When GeC2Si3N8 (Pm) is calculated with DFT-PBEsol (remark: doubtful: the cell and its end members may not have kept one structure), the energy of mixing from Ge3Si3N8 and C3Si3N8 in the Pm structure is -39.70 meV/atom.